DFT results

| formula | theory | remark | result |
|---|---|---|---|
| a-(ZrO2)0.552(TiO2)0.232(Ta2O5)0.105(SiO2)0.11 | r2SCAN | a learned potential made the glass | static dielectric constant 19.5 |
| a-(Al2O3)0.57(B2O3)0.43 | r2SCAN with HSE06's shift | a learned potential made the glass | calculated Tauc gap 6.61 eV; refractive index at 633 nm 1.597 |
| amorphous Zr45Ta32Hf23 oxide | r2SCAN+rVV10 | a learned potential made the glass | density 7.133 g/cm³; Young's modulus 132 GPa; mean coordination of the cations 6.25; mean bond length 2.079 Å; formation energy -3.45 eV/atom |
| amorphous Al70Hf30 oxynitride with 32% N | r2SCAN with HSE06's shift | a learned potential made the glass | calculated Tauc gap 4.20 eV; refractive index at 633 nm 2.017 |
| a-Si0.66Al0.22Y0.12O0.663N0.778 | r2SCAN | a learned potential made the glass | static dielectric constant 9.15 |
| a-(La2O3)0.388(Al2O3)0.336(HfO2)0.276 | r2SCAN+rVV10 | a learned potential made the glass | density 5.801 g/cm³; Young's modulus 103 GPa; mean coordination of the cations 5.75; mean bond length 2.224 Å; formation energy -3.57 eV/atom |
| a-(Al2O3)0.77(TiO2)0.23 | r2SCAN with HSE06's shift | a learned potential made the glass | calculated Tauc gap 4.12 eV; refractive index at 633 nm 1.779 |
| a-Hf0.64Al0.36O0.728N0.728 | r2SCAN+rVV10 | a learned potential made the glass | density 8.014 g/cm³; Young's modulus 171 GPa; mean coordination of the cations 5.26; mean bond length 2.051 Å; formation energy -2.51 eV/atom |
| non-crystalline Si–Y–Sr–O (26.6 at.% Si, 4.6 at.% Y, 4.3 at.% Sr and 64.5 at.% O) | r2SCAN | a learned potential made the glass | static dielectric constant 6.58 |
| a-(ZrO2)0.56(TiO2)0.44 | r2SCAN | a learned potential made the glass | static dielectric constant 25.7 |
| a-Ge30Se40S30 (at.%) | r2SCAN with HSE06's shift | a learned potential made the glass | refractive index at 1550 nm 2.212 |
| a-(Ga2O3)0.32(In2O3)0.242(GeO2)0.234(SnO2)0.203 | r2SCAN | a learned potential made the glass | static dielectric constant 13.7 |
| a-(Y2O3)0.442(Lu2O3)0.225(HfO2)0.333 | r2SCAN | a learned potential made the glass | static dielectric constant 18.4 |
| a-(Al2O3)0.316(HfO2)0.447(ZrO2)0.237 | r2SCAN+rVV10 | a learned potential made the glass | density 6.071 g/cm³; Young's modulus 153 GPa; mean coordination of the cations 5.60; mean bond length 1.998 Å; formation energy -3.48 eV/atom |
| a-Sb49Te29Se22 (at.%) | r2SCAN with HSE06's shift | a learned potential made the glass; this method failed a lab check: Tauc gap, between like materials | calculated Tauc gap 0.665 eV |
| amorphous Ge37As12Se51 | r2SCAN with HSE06's shift | a learned potential made the glass; this method failed a lab check: Tauc gap, between like materials | calculated Tauc gap 1.23 eV |